DFT results

Calculations on CdZn2S3 in Cc with r2SCAN+rVV10 yield a magnetic moment of 0.00 μB per atom.

Calculations on K2Sb4O11 in C2/m with DFT (r2SCAN) yield a magnetic moment of 0.00 μB per atom.